With HSE06 hybrid DFT, we obtain for CuLu2NaSe4 (R3m, no. 160) a calculated band-gap energy of 1.93 eV. With HSE06 hybrid DFT, we obtain for Cs8LaIr7O24 (R-3m) a calculated band-gap energy of 1.16 eV. Calculations on Th2Y5Ce2NaN10 (P3m1, no. 156) with HSE06 hybrid DFT yield a calculated band-gap energy of 0.00 eV. Calculations on Be2GeSiAs4 (C2) with HSE06 with spin-orbit coupling yield a calculated band-gap energy of 1.42 eV.